binary-encounter-Bethe (BEB) theory on Hartree-Fock orbitals with an ωB97M-V threshold predicts that gaseous GaMe2(NC4H8) (name: dimethyl(pyrrolidino)gallium) (remark: not checked against measurements) has a peak total electron-impact ionization cross section of 21.2 Å² and an electron energy at the peak of the ionization cross section of 75 eV.
ωB97M-V//ωB97X-D3(BJ) gives the Ru(OH) + Cl⁺ + 2e⁻ channel in the electron ionization of gas-phase RuCl(OH) (remark: not checked against measurements) a thermochemical threshold energy at 0 K of 17.11 eV.
scalar-relativistic r²SCAN gives the germanium–mercury neutral-atom pair in isolation (lowest electronic state obtained, classical binary collision, repulsive part of the potential only, energy in the centre-of-mass frame) (remark: not checked against measurements) a momentum-transfer cross section (at 100 eV) of 4.84 Å², a momentum-transfer cross section (at 300 eV) of 3.17 Å², a momentum-transfer cross section (at 1000 eV) of 1.79 Å² and a momentum-transfer cross section (at 3000 eV) of 0.988 Å².
B3LYP-D4/C-PCM with no outer waters gives aqueous-phase [Bi(H2PO4)(OH)(H2O)4]+ (pentagonal pyramidal, singlet, ligand bound by 1 phosphoryl O, protonated at phosphoryl O ×2; ligand, in any protonation state: phosphate) a O-H bond length of the most positive H of 0.972 Å, a zero-point energy of 391.5 kJ/mol and a coordination number of Bi of 6.